DFT results

r2SCAN run on Ca3PtN (Pnma), neutral N monovacancy finished: change in net spin moment caused by a single vacancy = 0.00 μ_B
r2SCAN run on TiRu7O16 (Immm), neutral O monovacancy finished: change in net spin moment caused by a single vacancy = 1.1 μ_B
r2SCAN run on InRuO4 (P2/c), neutral O monovacancy finished: change in net spin moment caused by a single vacancy = 0.32 μ_B
r²SCAN+rVV10 run on BiGeTe3 (P-31m), neutral Bi monovacancy finished: change in net spin moment caused by a single vacancy = 0.87 μ_B
HSE06 run on Ag3SbO4 (P4122), neutral O monovacancy finished: change in net spin moment caused by a single vacancy = 0.00 μ_B
r2SCAN run on Y2MgBe2Si2O10 (P21/c), neutral O monovacancy finished: change in net spin moment caused by a single vacancy = 0.00 μ_B
r²SCAN+rVV10 run on chalcopyrite ZnGeSb2, neutral Zn monovacancy finished: change in net spin moment caused by a single vacancy = 0.00 μ_B
r²SCAN+U run on CaLaMnSbO6 (Pc), neutral Mn monovacancy finished: change in net spin moment caused by a single vacancy = 5 μ_B
r²SCAN+rVV10 run on In4Se3S2 (C2/m), neutral In vacancy finished: change in net spin moment caused by a single vacancy = 1 μ_B
r2SCAN run on BaHf4N6 (C2/m), neutral N monovacancy finished: change in net spin moment caused by a single vacancy = 0.00 μ_B
r²SCAN+rVV10 run on Bi3AsTe2 (C2/c), neutral Te vacancy finished: change in net spin moment caused by a single vacancy = 0.00 μ_B
r2SCAN run on SrGaN (P4/nmm), neutral N monovacancy finished: change in net spin moment caused by a single vacancy = 0.00 μ_B
r²SCAN+rVV10 run on Tl3SbO4 (P63), neutral O vacancy finished: change in net spin moment caused by a single vacancy = 0.00 μ_B
r2SCAN run on La2FeGaO6 (P21/c), neutral O vacancy finished: change in net spin moment caused by a single vacancy = 0.00 μ_B
r2SCAN run on Cu2SiSe3 (Cc), neutral Cu vacancy finished: change in net spin moment caused by a single vacancy = 0.00 μ_B
r2SCAN run on antiperovskite Ni3InN, neutral N monovacancy finished: change in net spin moment caused by a single vacancy = 0.00 μ_B
r2SCAN run on GaTi7N8 (Fm-3m), neutral N monovacancy finished: change in net spin moment caused by a single vacancy = 0.00 μ_B
r2SCAN run on CuCd2InS4 (Pmn21), neutral Cu monovacancy finished: change in net spin moment caused by a single vacancy = 0.00 μ_B
r²SCAN+rVV10 run on CuCd2AlTe4 (I-42m), neutral Cu monovacancy finished: change in net spin moment caused by a single vacancy = 0.00 μ_B
r²SCAN+rVV10 run on KTlO (C2/m), neutral O vacancy finished: change in net spin moment caused by a single vacancy = 0.00 μ_B
r²SCAN+rVV10 run on Zn3In2Te6 (R3), neutral Te monovacancy finished: change in net spin moment caused by a single vacancy = 0.00 μ_B
r2SCAN run on Ga2VO4 (Imma), neutral O monovacancy finished: change in net spin moment caused by a single vacancy = 0.00 μ_B
r2SCAN run on LiGa3As2Te2 (P-4m2), neutral Ga monovacancy finished: change in net spin moment caused by a single vacancy = 1 μ_B
r2SCAN run on MgIn2GeN4 (I-42m), neutral N monovacancy (remark: unsure) finished: change in net spin moment caused by a single vacancy = 0.00 μ_B
r2SCAN run on LaAuIn (P-62m), neutral La monovacancy finished: change in net spin moment caused by a single vacancy = 0.00 μ_B
r2SCAN run on La3Co2Al3 (C2/m), neutral Co monovacancy finished: change in net spin moment caused by a single vacancy = 0.00 μ_B
r²SCAN+rVV10 run on In3AsTeSe2 (Cm), neutral In monovacancy finished: change in net spin moment caused by a single vacancy = 1 μ_B
HSE06 run on CsAg3Se2 (C2/m), neutral Se monovacancy finished: change in net spin moment caused by a single vacancy = 0.00 μ_B
r2SCAN run on Ag4(SO4)Te (P213), neutral O monovacancy finished: change in net spin moment caused by a single vacancy = 0.00 μ_B
r2SCAN run on PdZn3 (I4/mmm), neutral Zn monovacancy finished: change in net spin moment caused by a single vacancy = 0.00 μ_B
PBEsol run on MgIrO4 (P2/c), neutral O monovacancy finished: change in net spin moment caused by a single vacancy = 0.29 μ_B
r2SCAN run on FePd4 (I4/m), neutral Fe monovacancy finished: change in net spin moment caused by a single vacancy = -2.81 μ_B